Simulation summary

Compound & System & Theory & Remark & Normal component of the electric field within the film (negative if directed against the polarisation) [MV/cm] \\
\hline
tetragonal P4mm KNbO$_3$(001) slab between two Ni-terminated NiAl(001) contacts held at the same potential & 16 cation planes thick, ending in NbO2 below and KO above, CsCl-type NiAl strained to fit the film, abrupt single-domain model, polarized toward the top interface, reached by spontaneous reversal from the opposite polarity & LDA on r2SCAN+rVV10 geometries & not checked against measurements; sensitive to the k-mesh; carriers spilled into the film in r2SCAN+rVV10, so barriers and fields reflect a pinned band edge, not the interface & -0.3 \\
short-circuited Ir/o-Hf$_{0.5}$Zr$_{0.5}$O$_2$/Ir heterostructure (polar Pca2_1 phase, all layers (111)-oriented) & 6 cation planes thick, ordered alloy, fcc Ir strained to fit the film, abrupt single-domain model, polarization counted from cubic fluorite, with 1/2 O removed for each outermost cation at its top interface, polarized away from the top interface & LDA on r2SCAN+rVV10 geometries & not checked against measurements & 1.7 \\
shorted capacitor of wurtzite AlN (0001) on Pt(111) and under Ti-ended TiN(111) & 8 cation planes thick, fcc Pt and rock-salt TiN strained to fit the film, abrupt single-domain model, polarized toward the top interface & r2SCAN+rVV10 & not checked against measurements; an electrode reconstructed & -5.1 \\
a shorted capacitor of polar (Pca21) HfO2 (001) between Ag(111) electrodes & 8 cation planes thick, fcc Ag strained to fit the film, abrupt single-domain model, polarization counted from cubic fluorite & TASK on r2SCAN+rVV10 geometries & not checked against measurements & -0.3 \\